DFT results

PET-OMat-S (machine-learned potential) predicts that a neutral molybdenum monovacancy in ordered Ta1.5Nb0.5Mo (P4/mmm) (24-atom supercell, referenced to the pure elements) has a defect formation enthalpy ΔHf of 3.17 eV.
PBEsol predicts that a neutral silver-on-gold antisite (10-fold site) in Au7Ag2In2 (C2/m) (33-atom supercell, referenced to the pure elements) has a defect formation enthalpy ΔHf of 0.21 eV.
HSE06 predicts that a neutral Zr vacancy (site 1 of 2) in Hf4Zr3N8 (C2/m) (30-atom cell, from the pure elements) (remark: doubtful: it includes the strain energy of another functional's geometry) has a defect formation enthalpy ΔHf of 4.30 eV.
optB86b-vdW gives a neutral nickel-on-gallium antisite in Ni5GaBi (P4/mmm) (28-atom supercell, referenced to the pure elements) (remark: doubtful: it includes the strain energy of another functional's geometry) a defect formation enthalpy ΔHf of 1.65 eV.
MACE-MPA-0 (machine-learned potential) predicts that a neutral native zirconium interstitial in HfZr2O (Pnna) (32-atom supercell, referenced to the pure elements) has a defect formation enthalpy ΔHf of 3.46 eV.
r2SCAN predicts that a neutral cesium-on-thallium antisite in CsTlBr2 (R-3m) (28-atom supercell, referenced to the pure elements) has a defect formation enthalpy ΔHf of -2.08 eV.
r2SCAN+SOC gives a neutral In vacancy (site 3 of 5) in In12GaSn3 (P4/mmm) (32-atom cell, from the pure elements) (remark: doubtful: it includes the strain energy of another functional's geometry) a defect formation enthalpy ΔHf of 0.04 eV.
PBEsol gives a neutral gallium-on-nickel antisite (site 2 of 2) in Ni2GaS3 (Cc) (36-atom supercell, referenced to the pure elements) a defect formation enthalpy ΔHf of -0.43 eV.
rVV10 gives a neutral sulfur monovacancy in Se2S (P21) (48-site supercell, μ_S at the S-rich limit) a defect formation enthalpy ΔHf of 1.18 eV.
HSE06 gives a neutral ruthenium-on-tungsten antisite (next to 4 Pt, 4 Ru and 4 W) in W3Ru3Pt2 (Pmmm) (32-atom supercell, referenced to the pure elements) (remark: doubtful: it includes the strain energy of another functional's geometry) a defect formation enthalpy ΔHf of -0.13 eV.
r2SCAN-L gives a neutral La-on-Al antisite (next to 12 Al, 1 La and 1 Rh) in LaRhAl11 (P-1) (26-atom cell, from the pure elements) (remark: doubtful: it includes the strain energy of another functional's geometry) a defect formation enthalpy ΔHf of 0.42 eV.
PBEsol predicts that a neutral aluminum-on-scandium antisite (6-fold site) in Sc3AlO6 (C2/m) (40-atom supercell, referenced to the pure elements) has a defect formation enthalpy ΔHf of 1.23 eV.
HSE06 gives a neutral rhodium monovacancy in BaPdRhGe2 (I-4m2) (25-atom supercell, referenced to the pure elements) (remark: doubtful: it includes the strain energy of another functional's geometry) a defect formation enthalpy ΔHf of 1.88 eV.
r2SCAN predicts that a neutral copper-on-cerium antisite in CeCu2In (Fm-3m) (32-atom supercell, referenced to the pure elements) (remark: doubtful: it includes the strain energy of another functional's geometry) has a defect formation enthalpy ΔHf of 1.00 eV.
PET-OMat-S (machine-learned potential) gives a neutral gallium monovacancy (site 4 of 4) in Ga4Al3N7 (Cm) (28-atom supercell, referenced to the pure elements) a defect formation enthalpy ΔHf of 7.21 eV.
rVV10 gives a neutral tin-on-selenium antisite (site 3 of 5) in HfSn3S3Se5 (P3m1) (36-atom supercell, referenced to the pure elements) a defect formation enthalpy ΔHf of 0.18 eV.
HSE06 predicts that a neutral carbon monovacancy (site 1 of 3) in Ti6Cr2C3N5 (P1) (32-atom supercell, referenced to the pure elements) (remark: doubtful: it includes the strain energy of another functional's geometry) has a defect formation enthalpy ΔHf of 1.13 eV.
r2SCAN+D4 predicts that a neutral aluminum-on-gallium antisite (site 4 of 5) in Ga5Al3P5As3 (P1) (32-atom supercell, referenced to the pure elements) has a defect formation enthalpy ΔHf of -0.07 eV.
MACE-MPA-0 (machine-learned potential) predicts that a neutral palladium monovacancy (next to 5 Hf, 3 Pd and 4 Si) in HfPdSi (P21/m) (36-atom supercell, referenced to the pure elements) has a defect formation enthalpy ΔHf of 2.27 eV.
WC predicts that a neutral native arsenic interstitial in Na2AgAsS4 (I-4) (32-atom supercell, referenced to the pure elements) (remark: doubtful: it includes the strain energy of another functional's geometry) has a defect formation enthalpy ΔHf of 0.90 eV.
vdW-DF2 gives a neutral nickel monovacancy (next to 4 Fe and 8 Ni) in Fe4Co4Ni5 (I4/m) (26-atom supercell, referenced to the pure elements) (remark: doubtful: it includes the strain energy of another functional's geometry) a defect formation enthalpy ΔHf of 0.73 eV.
MACE-MPA-0 (machine-learned potential) predicts that a neutral iridium monovacancy in TaIrSi (Pnma) (24-atom supercell, referenced to the pure elements) has a defect formation enthalpy ΔHf of 2.52 eV.
r2SCAN+rVV10 gives a neutral La vacancy in LaCoAs2 (P4/nmm) (32-atom cell, from the pure elements) (remark: doubtful: it includes the strain energy of another functional's geometry) a defect formation enthalpy ΔHf of 4.53 eV.
PBEsol predicts that a neutral Al vacancy (site 1 of 3) in TiRh6Al5 (Cmmm) (36-atom cell, from the pure elements) has a defect formation enthalpy ΔHf of 2.19 eV.